Computed values

| Compound | Space group | Method | Result |
|---|---|---|---|
| FrTe2O6 | #166 | HSE | theoretical minimum direct energy gap 1.50 eV; theoretical Eg (with SOC) 1.47 eV; theoretical direct band gap with SOC 1.50 eV |
| Tl3Ce2NpSe6 | #12 | r2SCAN+rVV10 | mean atomic volume 30.7 Å³/atom |
| Hf4FeCo2 | R-3m | r²SCAN | magnitude of the spin contribution to the iron magnetic moment in the presence of SOC 1.01 Bohr magnetons; magnitude of the spin contribution to the cobalt magnetic moment in the presence of SOC 0.91 Bohr magnetons |
| Ag5SnSe6 | #12 | r²SCAN | unscreened free-carrier plasma energy ħω_p 2.62 eV; smallest principal value of unscreened ħω_p 2.36 eV; lowest plasmon frequency 15.49 eV; −ε1/ε2 at 633 nm 0.12; solar absorptance αs (opaque) 51 %; luminous transmittance T_lum for a 10 nm thin film 61 % |
| C4H9Br2NO2 | #19 | r2SCAN+rVV10 | theoretical minimum direct energy gap 4.69 eV |
| Fr4Be3O5 | C2/c | r²SCAN | 2p-projected electron count per O site in the occupied bands 5.2; centre of gravity of the occupied O 2p states with respect to the top of the valence band -1.43 eV |
| Y8Ag2Zn | #12 | r²SCAN | average Bader charge of Y 1.04 e; average Bader charge of Ag -2.79 e; average Bader charge of Zn -2.74 e |
| β-bismuth niobate | - | r²SCAN | effective mass of holes at 17° to the c-axis 0.88 m_0; hole band mass in a direction inclined at 17° to [100] 1.6 m_0; effective mass of holes at 3° to the ac-plane normal 23 m_0 |